Q: What does r²SCAN give for CdHg3S4 [Amm2]?
A: The energy of mixing from HgS and CdS in the P42/mnm structure is 3.161 meV/atom.

Task: estimate the Stillinger-Weber (force field) result for ordered Cd0.5Hg0.5S [Cmmm].
Answer: energy of mixing from HgS and CdS in the P42/mnm structure -0.240 meV/atom